Relaxed structures from a DFT study of the gas-phase ligand exchange WH2Cl4 + AlH3 → WH3Cl3 + AlH2Cl

They can include metastable forms and fragments. Learned potentials proposed many of the starting structures.

A free molecule (3 Cl, 3 H and 1 W atoms, singlet), relaxed in ωB97X-D3(BJ):
7
pbc="F F F"
W 0.012 0.178 -0.126
Cl 2.225 -0.116 -0.206
Cl -1.992 0.794 0.642
Cl -0.116 1.409 -2.091
H -0.037 -1.102 0.993
H -0.431 -1.301 -0.738
H 0.338 0.139 1.527

The products' complex (1 Al, 4 Cl, 5 H and 1 W atoms, singlet), relaxed in ωB97X-D3(BJ):
11
pbc="F F F"
W -0.693 -0.589 0.636
Cl 1.101 1.246 0.897
Cl -2.367 1.027 0.815
Cl 2.39 -0.139 -2.178
Cl -1.772 -2.504 0.533
H 0.676 -1.143 -0.193
H -0.516 -0.103 2.213
Al 0.896 1.01 -1.265
H 0.59 -1.316 1.439
H -0.632 0.236 -0.908
H 0.325 2.275 -1.988

The reactants' complex (1 Al, 4 Cl, 5 H and 1 W atoms, singlet), relaxed in ωB97X-D3(BJ):
11
pbc="F F F"
W 0.012 0.452 -0.875
Cl -2.073 1.391 -0.784
Cl 1.817 1.62 -0.094
Cl 0.332 -1.396 -2.186
Cl 0.242 1.642 -2.846
H -0.985 -0.738 -0.218
H 0.911 -0.721 0.078
Al 0.033 -0.778 1.598
H -0.355 0.747 0.819
H -1.07 -1.866 1.87
H 1.137 -0.353 2.638

A free molecule (3 Cl, 3 H and 1 W atoms, singlet), relaxed in ωB97X-D3(BJ):
7
pbc="F F F"
W -0.156 0.032 -0.135
Cl -0.954 -1.896 -0.995
Cl -1.914 1.081 0.815
Cl 0.472 1.299 -1.895
H 0.779 -1.129 0.596
H 1.442 0.358 0.179
H 0.331 0.256 1.436
